Simulation summary

Task: estimate the r²SCAN result for a free-standing 2D crystal of In₂SeS (remark: without LO-TO splitting).
Answer: highest Γ-point phonon frequency 275 1/cm